r²SCAN+SOC gives Na$_3$O$_4$V (I$\bar{4}$2m) an electron effective mass m* of 2.40 mₑ.
DFT (PBEsol) gives AlGaInP$_3$ (Imm2) (on the lattice of InGaAlAs3) an electron effective mass m* of 0.07 mₑ.
DFT (PBEsol) gives YB3O6 (Ibam) (+2.4% biaxial strain in the (100) plane, other dimensions held) an electron effective mass m* of 0.94 mₑ.
PBE+D3(BJ) gives Li2PbGeS4 (I-4) (-3% biaxial strain in the (001) plane) an electron effective mass m* of 0.83 mₑ.
DFT (PBE) gives Ga3Al2P5 (Imm2) (remark: doubtful) an electron effective mass m* of 0.36 mₑ.
DFT (PBE) predicts that MoO$_9$W$_2$ (Cmmm) (-0.8% biaxial strain in the (100) plane) (remark: doubtful: the gap is so narrow that the bands may be inverted) has an electron effective mass m* of 0.23 mₑ.
LAK gives AlGaSb$_2$ (P$\bar{4}$m2) an electron effective mass m* of 0.13 mₑ.
PBE+D3(BJ) predicts that litharge (OPb) has an electron effective mass m* of 0.31 mₑ.
SCAN gives MgZnO2 (Pmn21) (+2% biaxial strain in the (001) plane) an electron effective mass m* of 0.29 mₑ.
r²SCAN+rVV10 predicts that PbMgS2 (P3m1) has an electron effective mass m* of 0.51 mₑ.
r2SCAN meta-GGA gives CdS$_4$Y$_2$ thiospinel an electron effective mass m* of 0.26 mₑ.
PBE+D3 gives Ga8P7As (Cm) (remark: doubtful) an electron effective mass m* of 0.25 mₑ.
RPBE gives SnSiO4 (F-43m) (at 1.5 GPa) an electron effective mass m* of 0.49 mₑ.
DFT (PBE) gives α-H$_2$NNa (+3% uniaxial strain along [001]) an electron effective mass m* of 0.45 mₑ.
As measured, Si3N4 (amorphous) has an electron mass of 0.5 m_e (film, approximate value). GFN1-xTB (tight binding) gives beta-Si3N4 (P63/m) (+0.5% biaxial strain in the (0001) plane) an electron effective mass m* of 1.25 mₑ.
PBE+D3 predicts that GeN$_8$Si$_4$Sn (Pm) (+2.4% uniaxial strain along [100], other dimensions held) has an electron effective mass m* of 0.44 mₑ.
DFT (PBE) gives BiNbO$_8$Sr$_4$ (C2/m) (remark: doubtful) an electron effective mass m* of 2.53 mₑ.
DFT (PBE) predicts that GeHfN$_8$Si$_4$ (Pm) has an electron effective mass m* of 0.59 mₑ.
DFT (PBE) predicts that LuO$_{14}$Ta$_2$Y$_5$ (C2/m) (on the lattice of LaY5Ta2O14) (remark: doubtful) has an electron effective mass m* of 1.79 mₑ.
DFT-LDA gives Al$_3$As$_3$GaSb (Cm) (+3% shear strain between [001] and [010]) (remark: doubtful) an electron effective mass m* of 0.31 mₑ.
WC gives a nanosheet of Hf$_3$S$_4$Se$_2$ (-0.75% biaxial strain in its plane) (remark: doubtful) an electron effective mass m* of 0.38 mₑ.
DFT (PBE) gives Ba3B2N4 (P212121) (remark: doubtful: the result may have an error that comes from the set-up or the analysis) an electron effective mass m* of 0.69 mₑ.
GLLB-SC gives GaInO$_3$ (Cm) an electron effective mass m* of 0.25 mₑ.
PBE+D3(BJ) gives Ge$_4$SSe$_7$ (C2) (+1.5% biaxial strain in the (010) plane, other dimensions held) an electron effective mass m* of 0.81 mₑ.
DFT (PBEsol) predicts that SeTe$_5$Zn$_6$ (P3m1) (-2% uniaxial strain along [1-100]) has an electron effective mass m* of 0.11 mₑ.
DFT-LDA predicts that BGa$_2$P$_3$ (P3m1) has an electron effective mass m* of 0.38 mₑ.
DFT (PBEsol) predicts that B$_3$In$_2$N$_9$Sc$_3$Y (P31m) has an electron effective mass m* of 1.19 mₑ.
DFT (PBEsol) predicts that NASICON-type O$_{12}$P$_3$RbSn$_2$ has an electron effective mass m* of 0.53 mₑ.
DFT (PBEsol) predicts that HfO$_5$W (Pm) (+3.6% shear strain between [010] and [001]) has an electron effective mass m* of 0.63 mₑ.
DFT-LDA predicts that Mg3Al2N4 (C2/c) (+2.4% uniaxial strain along [100]) has an electron effective mass m* of 0.28 mₑ.
rev-vdW-DF2 gives NbO$_8$PPb$_3$ (R3m) an electron effective mass m* of 0.67 mₑ.
DFT (PBE) predicts that Hf$_3$N$_4$O$_6$Zr$_3$ (Cm) (remark: doubtful) has an electron effective mass m* of 0.91 mₑ.